Calculated properties

Compound; Space group; Case; Functional; Remark; Result
ZrBaP2; R-3m; neutral Li interstitial defect (Li_i), 28-atom host supercell, chemical potentials taken from the elemental phases; rev-vdW-DF2; doubtful: it includes the strain energy of another functional's geometry; ΔEf -0.2 eV
RaMn2O3; C2/m; Fe substituting for Mn, 1 in 12; PBEsol; -; "total spin moment ms of the cell 1 Bohr magnetons; maximum site-projected spin moment 3.853 Bohr magnetons"